Calculated properties

According to TASK, an N vacancy near the interface of Si3N4 on the polar faces of Al0.25Ga0.75N (0.8 Å into the Al0.25Ga0.75N from interface 2, the N face, (000-1), of Al0.25Ga0.75N against Si3N4, at a site bonded to 3 Ga + 1 Si) (remark: one site in one model; one charge is only metastable; not converged with the cell's size; the same calculation in HSE06 missed its lab check) has a transition level above valence band of Al0.25Ga0.75N (-2/-3) of 4.14 eV.